LaPt₁₂B₆ (R-3m) by DFT-PBEsol => mass per unit volume 16.18 g/cc, average nearest-neighbor distance 2.243 Å, a 10.61 Å, lattice constant c 8.036 Å, average first-shell bond length around the Pt site 2.282 Å
TaHf2C2 (R-3m) by DFT-PBEsol => atomic volume 13.8 Å^3/atom
PtNi₃Ge₂ (P-6m2) by DFT-PBEsol => formation energy -0.27 eV atom⁻¹
C₆H₁₂Cl₂HgN₄O₃ (P-1) by HSE06+D3 => a 8.015 Å, unit-cell edge length b 8.328 Å, lattice constant c 10.16 Å, mass per unit volume 2.563 g/cc, average nearest-neighbor distance 1.247 Å
ZrNbSn₂S₈ (Pm) by rev-vdW-DF2 => formation energy -0.91 eV atom⁻¹
MnFe2 (Fmmm), +1.6% biaxial strain in the (001) plane by LDA (VWN) => calculated band gap 0.00 eV
Cu₂VAlO₄ (P-3m1) by PBEsol+DMFT => largest long-lived d-shell local moment in the paramagnetic state 1.589 Bohr magnetons, maximum instantaneous local moment of a d shell 2.073 Bohr magnetons, m*/m_band 3.616
B₄NPAs₂ (P-4m2) by DFT-PBEsol => extinction coefficient k at 193 nm 3.224
NbV₂Sn (Ama2) by PET-MAD-S 1.6 (machine-learned potential) => formation energy -0.11 eV atom⁻¹
ZrTeFI (R3m), in the ZrTeHI lattice by r2SCAN+rVV10+SOC => calculated direct band gap 0.159 eV
WIr₅ (Amm2) by DFT-r2SCAN => atomic volume 14.5 Å^3/atom
MgIr₂Al₂ (Pmmn) by DFT-HSE06 => calculated band gap 0.00 eV